{"compound": "BaOsRuO6", "space_group": "P312", "method": "HSE06", "remark": "doubtful", "theoretical Eg (direct) [eV]": 1.448, "max. atomic spin moment ms [μB]": 1.973}
{"compound": "In1 N3 Sc2", "space_group": "Immm, No. 71", "method": "TASK", "theoretical Eg (direct) [eV]": 2.549}
{"compound": "Cd7 S2 Se2 Te3", "space_group": "R3m, No. 160", "method": "HSE06", "theoretical Eg (direct) [eV]": 0.834, "harmonic average of the effective mass of holes over crystal directions [m_0]": 0.320}
{"compound": "tungsten(VI) oxide (WO3)", "space_group": "P-42_1m, No. 113", "system": "-0.75% (001) biaxial strain", "method": "B3LYP", "theoretical Eg (direct) [eV]": 2.711, "observed": "unstrained WO3 (P21/c): smallest direct gap 3.5 eV (direct optical gap, photoelectrochemical)"}
{"compound": "La1 Nb1 S4", "space_group": "C2/c, No. 15", "method": "GGA-PBEsol", "theoretical Eg (direct) [eV]": 0.357}
{"compound": "ordered Ga0.5Al0.5N", "space_group": "Pmmn, No. 59", "system": "under 4 GPa pressure", "method": "HSE06", "theoretical Eg (direct) [eV]": 3.965}
{"compound": "ordered NaBeAs0.25P0.75", "space_group": "I4mm, No. 107", "system": "under 3 GPa pressure", "method": "HSEsol", "theoretical Eg (direct) [eV]": 2.196}
{"compound": "Al2 S3 Se1 Zn1", "space_group": "Cm, No. 8", "method": "HSE06", "theoretical Eg (direct) [eV]": 3.671}